1. α-In2Se3-type Ga2S2Se monolayer ordered S-Ga-Se-Ga-S upward, coherent polarization switching at fixed lattice, from fourfold-coordinated metal at the bottom and sixfold at the top, s = path length over all atoms: r²SCAN+rVV10 (remark: not checked against measurements) electrostatic potential difference Δφ at reaction coordinate s = 2.11 Å, vacuum above minus below 0.00 V